Computed values

* CO2 adsorbed on Ge(100)-(2×1), with one H on each dimer atom, coverage 0.78 per nm², intact: r2SCAN+rVV10 shortest nonbonded distance from adsorbate O to surface Ge 3.46 Å, largest change in C-O bond length on adsorption 0.002 Å